{"formula": "As dangling bond (backed by two Ga and one As) with O in place of the As near the interface of Al2O3 on As-terminated GaAs(001)", "case": "site in GaAs, distance to interface 2 = 1.2 Å, lower (001) face with As termination, next to Al2O3", "xc": "HISS", "remark": "one site in one model; one charge is only metastable; the defect moves or rebonds away from this site; the same calculation in HSE06 missed its lab check", "ε(+2/+1) − E_VBM, GaAs [eV]": -0.37}
{"formula": "subsurface interstitial F under the Cu(100) surface", "case": "1.7 F atoms/nm², most stable site 2.15 to 4.3 Å deep", "xc": "r²SCAN+rVV10 on rescaled rev-vdW-DF2 geometries", "remark": "the same calculation in rev-vdW-DF2 missed its lab check on pure metals; reference state: has an imaginary mode, so a lower structure may lie near", "E_rel with respect to F_ads [eV]": 3.32}
{"formula": "amorphous In-Ga-Zn-O (In:Ga:Zn = 1:1:4)", "case": "O atom (bonded to 1 Ga and 2 Zn; 2.90 Å from the defect) at an O vacancy with one H 3.6 Å away (charge -1; as H on metal; the missing O was bonded to 2 In and 2 Zn; the metals nearest to the vacant site are In at 1.8 Å, In at 2.1 Å, Zn at 2.3 Å, Zn at 2.4 Å and In at 3.5 Å)", "xc": "r²SCAN", "remark": "not checked against measurements; a learned potential made the glass; it may ionize in a larger cell; metals trap two of the electrons, and in HSE06 such forms are almost never as stable as charge +1; without the cell's charged background, about 0.2 eV higher per unit of positive charge; with the core hole its sign may differ", "initial-state chemical shift of the O 1s binding energy from its mean in the defect-free film [eV]": -0.48, "initial-state O 1s core-level binding energy shift relative to the same atom in the defect-free structure [eV]": 0.19}
{"formula": "bulk GaSb (F-43m) in which Si substitutes for 6.25% of the Ga (N_Si = 1.1×10²¹ cm⁻³)", "case": "non-SOC calculation, ordered array of charge-neutral dopants, undoped r2SCAN+rVV10 cell parameters", "xc": "LAK on r²SCAN geometries", "remark": "not checked against measurements", "ratio of doped to pristine band group velocity at the Fermi level, with supercell folding corrected for": 0.99, "Fermi-surface spectral weight of the unfolded band [%]": 88, "fraction of the band's weight on silicon at the Fermi surface [%]": 6.2, "band weight on replaced host atom (undoped, at FS) [%]": 2.9}
{"formula": "α-cristobalite SiO2(101) with 4.9 single silanols per nm²", "case": "surface O atom (bonded to H and Si, and to Al of the adsorbate; donating an H bond to O; 0.1 Å below the adsorbate-free surface's top heavy atom) beside intact adsorbed AlEt2Cl, coverage 0.61 per nm²", "xc": "HSE06 ΔSCF on r²SCAN+rVV10 geometries", "remark": "its lab check passed, but had no case like this", "binding energy Eb of the oxygen 1s level with respect to the vacuum level of the surface without adsorbates (calibrated to one measured line) [eV]": 539.54, "EB(O 1s) − EB(substrate O 1s) [eV]": 1.59}
{"formula": "otherwise H-covered Si(110)", "case": "band of the antisymmetric C-H stretch of CH3 bonded to Si (2 modes per cell) at the reacting site after the step Ga(CH3)3(g) → Ga(CH3)2* + CH3* (at two bonded surface atoms (bare Si and bare Si)), 1.3 nm² cell", "xc": "r²SCAN+rVV10", "remark": "the product may have lower forms", "intensity-weighted mean harmonic frequency [1/cm]": 3103, "anharmonic frequency (Morse estimate) [1/cm]": 2974, "harmonic freq. (deuterated, H → D) [1/cm]": 2296}
{"formula": "monoclinic gallium sesquioxide", "case": "Li atom occupying a Ga lattice site (Li(Ga)), charge 0, spin 1, on the Ga site with 4 O at a mean 1.84 Å, about C1 symmetry, nucleus: Ga with 6 O at 1.92 to 2.08 Å, 4.41 Å from the atom with the most spin", "xc": "DD-PBE0 on HSE06 geometries", "nuclear quadrupole coupling constant (NQCC) of gallium-69 [MHz]": -9.85, "Voronoi spin population of the atom [electrons]": -0.006}
{"formula": "single sulfur adatom on a bare AlN(10-10) surface", "xc": "r²SCAN+rVV10", "closest N separation at the energetically most favourable adsorption site [Å]": 1.83, "adatom z coordinate at its ground-state site, with the clean surface's topmost atom at z = 0 [Å]": 1.51, "net atomic charge from Bader analysis at the most stable site [e]": -0.48, "absolute value of the Hirshfeld-projected spin moment on the adatom, most stable site [Bohr magnetons]": 0.00}
{"formula": "reaction Rh(MeCp)(chd)* + O* → Rh(MeCp)* + cyclo[CH(O)CHCH2CH2CHCH]* on Rh(211) precovered with 7.9 O per nm²", "case": "1.78 nm² cell, chd: 1,3-cyclohexadiene", "xc": "rev-vdW-DF2", "remark": "the layer rearranges into a higher form than its reference, and a lower one may exist; the barrier may be too low, as DFT didn't follow the whole path; an earlier saddle may be higher", "Rh-C bond length in the transition state (breaking bond) [Å]": 3.14, "dTS(C-O), forming bond [Å]": 1.75, "abs(ν_imag) at the TS, rigid slab [1/cm]": 543, "net adsorbate charge at the transition state from Bader analysis [e]": -0.15, "zero-point energy correction to the forward activation energy [eV]": -0.10}
{"formula": "hexafluorobutadiene adsorbed on Ge(100)-(2×1), with one Cl on each dimer atom", "case": "molecular adsorption, coverage 0.78 nm⁻²", "xc": "ωB97M-V//r²SCAN+rVV10", "remark": "not checked against measurements", "E_ads (negative for stable adsorption) [eV]": -0.32}
{"formula": "O vacancy with added H and OH near the interface of amorphous SiO2 on monolayer MoS2", "case": "z = 1.8 Å into amorphous SiO2, with z = 0 at interface 1", "xc": "HSE06+D3(BJ)", "remark": "one site in one model; includes a wider rearrangement of the stack; a lower structure may be missing; not checked against measurements", "binding energy (positive if bound) relative to a free H atom and a free OH radical (Fermi level at the VBM of monolayer MoS2) [eV]": 7.07}
{"formula": "clean (001) surface of monoclinic ZrO2", "case": "ordered monolayer of the phosphonic acid C4H11O3P (R-PO(OH)2 → RPO3H* + H*, R = butyl, H* on a surface anion), 2.48 molecules/nm², 2 per cell", "xc": "rev-vdW-DF2", "remark": "not checked against measurements; the surface may rebuild to a lower form; protons moved, so the layer isn't quite the equation's product; includes a rearrangement of the surface", "per-molecule reaction energy ΔEr (from the uncoated surface and gaseous reactant, ΔEr < 0 favorable) [eV]": -3.82, "reaction energy per unit area relative to the uncoated surface and gas-phase molecules (negative = favorable) [eV/nm²]": -9.5}
{"formula": "Ge diffusion along the symmetric tilt grain boundary of hcp Ru with boundary plane (10-12) and tilt axis [1-210]", "xc": "r²SCAN", "remark": "this method missed its lab check", "Em of the substitutional Ge–Ru vacancy pair along [1-210] [eV]": 2.27, "Em of the substitutional Ge–Ru vacancy pair along [10-1-1] [eV]": 2.78, "activation energy for migration of the Ge interstitial or interstitialcy along [1-210] [eV]": 0.94}
{"formula": "monoclinic As2Se3", "sg": "P21/c", "case": "Pt on As's site, on the 4e site with 3 Se neighbours at a mean 2.42 Å, with the pure elements as reservoirs", "xc": "r²SCAN+rVV10 with HSE06 band edges", "remark": "not checked against measurements", "formation energy with the Fermi level at midgap [eV]": 1.01, "equilibrium charge state for a mid-gap Fermi level [e]": 0.00}
{"formula": "bixbyite In2O3", "sg": "Ia-3", "case": "N on O's site next to W on In's site, charge +2, C1 symmetry, local vibrational mode: the highest of 6, mainly a stretch of W-N", "xc": "RPBE at r²SCAN's lattice", "remark": "its lab check passed, but had no case like this", "ν_harm [1/cm]": 906}
{"formula": "Be-Zr co-doped wurtzite GaN with 25% Be and 25% Zr on the cation sites", "case": "zero stress, single Ga24Be12Zr12N48 SQS, monodomain state", "xc": "HSE", "remark": "not checked against measurements", "elastic stiffness C11 [GPa]": 247, "elastic stiffness C12 [GPa]": 121, "elastic stiffness C13 [GPa]": 110, "elastic stiffness C33 [GPa]": 252, "elastic stiffness C44 [GPa]": 87}